Computed values

Bi2Sb4SeTe8 (P3m1), neutral Cu interstitial, 45-atom cell by HSE06+D3(BJ) => computed widest gap near the Fermi level 0.544 eV, computed gap between filled and empty levels 0.000 eV
ScHfRuCo (F-43m, no. 216) by r2SCAN meta-GGA => density of states within about 0.2 eV of the Fermi level 0.354 states/eV per atom, mean Fermi velocity 3.852 10⁵ m/s
zirconium triselenide (P2₁/m, no. 11) by r2SCAN+D3(BJ) => mean spacing of the layers 9.396 Å
Ta₂W₃Mo₂ (C2/m, no. 12) by HSE06 hybrid DFT => formation energy -0.1 eV per atom
PdPtGe (P6₃mc, no. 186), V_{Ge}× center, 36 atoms per supercell by r2SCAN meta-GGA => mean outward shift of the defect site's first shell of neighbours -0.057 Å, largest shift of a host atom 0.131 Å
Cu₂ZnSnSe₂Te₂ (Fmm2, no. 42) by DFT (PBEsol) => density of states within about 0.4 eV of the Fermi level 0.171 states/eV per atom
NiGeP₃ (Cc, no. 9), Bᵢ× center, 30 atoms per supercell by DFT (PBEsol) => density of states within about 0.4 eV of the Fermi level 0.319 states/eV per atom
Pt₂Pd₃Cu (P4/mmm, no. 123), (101) facet, 10.7-Å-thick slab by r2SCAN meta-GGA => computed band gap 0.0 eV
AsP₅ (Cm, no. 8) by r2SCAN+rVV10 (remark: doubtful: it includes the strain energy of another functional's geometry) => formation energy 0.0 eV per atom
CaZnIn₄, (110)-oriented slab, ca. 13 Å thick, in the ordered crystal's own setting, outermost Ca sites occupied by Li by GAM => work function 3.8 eV
ScHfTaO6 (P42nm) by DFT-LDA (remark: doubtful) => electron effective mass 1.36 electron masses
MgCoAs (Pnma, no. 62), (110) facet, 5.0-Å-thick slab by r2SCAN meta-GGA => work function 4.0 eV
InFeTa2O8 (Cm) by MACE-MPA-0 (machine-learned potential) => bulk modulus 159 GPa
TaNbW2Co6Ni6 (Imm2) by r2SCAN meta-GGA => volume 12 Å³ per atom
Cs₂OsCl₄Br₂ (I4/mmm, no. 139), V_{Os}× center, vs. pure elements, 36 atoms/cell by mBEEF (remark: doubtful: it includes the strain energy of another functional's geometry) => formation energy 4.1 eV
Rb₂AgCl₇ (C2/m, no. 12), (010) facet, 6.9-Å-thick slab by DFT (PBEsol) => electron affinity 5.9 eV
TiCu₃ (Fm-3m, no. 225) by MACE-MPA-0 (machine-learned potential) => volume 13 Å³ per atom
AgAuHgO₄ (P-1, no. 2) by optB88-vdW (remark: doubtful: it includes the strain energy of another functional's geometry) => formation energy -0.4 eV per atom
Ti₃Ta₂NbRu₆ (P4mm, no. 99), W_{Ta} center (site 2 of 2), sublattice concentration 1/4 by HSE06 hybrid DFT => density of states within about 0.4 eV of the Fermi level 0.579 states/eV per atom
Hf4SnGe (P4/mcc), (101) surface, 8.4 Å film by r2SCAN meta-GGA => density of states within about 0.2 eV of the Fermi level 0.648 states/eV per atom
BaFeN3 (C2/m), (010) surface, 6.6 Å film by r2SCAN meta-GGA (remark: doubtful: the cells may be in different spin or electronic states, so their differences needn't come from the stated change) => surface energy 0.5 J/m²
MgSc₂Ir (P4/mmm, no. 123), (110) facet, 4.4-Å-thick slab by HSE06 hybrid DFT => computed band gap 0.0 eV
Sr₄Mg₃Ag (P4/mmm, no. 123) by r2SCAN meta-GGA => lattice constant a 4.112 Å, lattice constant c 16.48 Å, density 3.166 g/cm³, mean distance to the nearest neighbour 3.537 Å, shortest distance between two atoms 3.449 Å
NbSe5 (Cmcm), sheet, 3 layers by r2SCAN+D3(BJ) => cleavage energy 0.3 J/m²